## amorphous SiOₓ with x = 1.75 (modelled as Si40O70), one triplet O2 molecule, at one cell's bottleneck, in a ring of 8 Si and 8 O atoms, centred 2.3 Å from the nearest atom of the undisturbed glass, closest contact O to O 2.65 Å
r2SCAN on r2SCAN+rVV10 geometries results
remark: not checked against measurements; the glass is a bond-switching model; the search can miss sites where the gas takes an electron or reacts
permeation activation energy E_P (maximum along the most favorable pathway through the glass, measured from the free gas): 0.30 eV
energy barrier for diffusion along the easiest path through the glass (highest point minus lowest-energy site): 0.42 eV

## a-As2Se3, one H2O molecule, at the bottleneck of one simulation cell, centered 2.18 Å from the nearest atom of the unperturbed glass, shortest guest–host contact H···Se 2.28 Å
r2SCAN+rVV10 results
remark: not checked against measurements; a learned potential made the glass
permeation activation energy E_P (maximum along the most favorable pathway through the glass, measured from the free gas): -0.04 eV
energy barrier for diffusion along the easiest path through the glass (highest point minus lowest-energy site): 0.58 eV
zero-point vibrational energy correction to the permeation barrier height: 0.06 eV